- K2Sb2SeTe3 (P1, #1), Br_Te defect (site 2 of 3), 1 in 12: HSE06 hybrid DFT calculated width of the largest electronic gap close to EF 0.762 eV, calculated energy gap between occupied and unoccupied states 0.000 eV